First-principles data

α-cristobalite SiO2(101) with 4.9 single silanols per nm², band of the O-H stretch of weakly hydrogen-bonded OH bonded to Si (2 modes per cell) at the reacting site before the step O-H* + SiPh(OMe)3 → O-SiPh(OMe)2* + MeOH, 1.6 nm² cell / PBEsol (remark: such values missed their lab check in r2SCAN+rVV10) / harmonic wavenumber (intensity-weighted mean) 3492 cm-1
hydrogen-terminated Si(001) 2×1 surface, band of the Ge-H stretch of GeH bonded to B, Ge and two Si (one mode per cell) at the reacting site after the step BH3(g) + H* → BH2* + H2(g) (at a surface Ge atom next to Ge), cell area 2.4 nm² / rev-vdW-DF2 (remark: the product may have lower forms) / harmonic wavenumber 1929 cm-1